Simulation summary

r2SCAN+rVV10 run on parallel bilayer of InSe in AbbA AbbA stacking, under a vertical pressure of 4 GPa, sites lettered from the bottom, anions in capitals (remark: not checked against measurements) finished: energy (enthalpy) relative to AbbA BccB stacking = 336.73 meV per unit cell, interlayer gap Δz between the interfacial atomic planes = 3.370 Å